Computed values

Formula	Case	Theory	Remark	Result
Mg-substituted ZnO in the layered hexagonal phase, kept flat, with Mg at 16.7% cation-site occupancy	wz (0001) in-plane lattice, ε_∥ = -2%, 1 SQS, Zn40Mg8O48	r2SCAN+rVV10	-	effective coordination number of Zn 3.2; mean bond length of Zn 1.861 Å; effective coordination number of Mg 4.2; mean bond length of Mg 1.926 Å; effective coordination number of O 3.3; mean bond length of O 1.869 Å
reaction of HF2⁻ with the SiGe oxide model cluster Si(OH)3-OGe(OH)3 in water that breaks the Si–O bond	3 additional explicit water molecules, 1 M etchant, associative mechanism	ωB97M-V/SMD//B3LYP-D4	this method missed its lab check	Gibbs energy of the product complex relative to the separated reactants (25 °C) -5.3 kJ/mol
F–I pair (neutral atoms, isolated)	lowest electronic state identified	scalar-relativistic r2SCAN	-	highest occupied orbital energy (0.5 Å apart) -4.13 eV; highest occupied orbital energy (0.6 Å apart) -3.89 eV; highest occupied orbital energy (0.7 Å apart) -3.41 eV; highest occupied orbital energy (0.8 Å apart) -4.86 eV; highest occupied orbital energy (0.9 Å apart) -5.71 eV; highest occupied orbital energy (1 Å apart) -5.42 eV
aqueous [Co(C2O4)2(H2O)2]²⁻	octahedral, quartet, ligand bound by 4 carboxyl O; ligand, in any protonation state: oxalate	ωB97M-V/SMD//B3LYP-D4 with no outer waters	-	intrinsic atomic orbital charge on Co 1.40 e; mean intrinsic atomic orbital charge per oxalate ligand -1.78 e; mean intrinsic atomic orbital charge per water ligand 0.08 e; intrinsic atomic orbital charge on the most positive H 0.430 e; spin population on Co 2.78